Computed values

## α-cristobalite SiO2(101) with 4.9 single silanols per nm², reaction O-Cu(acac)* + H2O → O-Cu(OH)* + Hacac (co-reactant's ligand exchange; following O-H* + Cu(acac)2 → O-Cu(acac)* + Hacac; the grafted Cu is bonded to one O of the surface), 1.63 nm² cell
r2SCAN+rVV10 results
remark: the saddle may be that of another motion
transition-state interatomic distance of the Cu–O bond broken in the reaction, larger of two values: 2.26 angstrom
lower bound on the magnitude of the imaginary frequency at the transition state: 84 cm⁻¹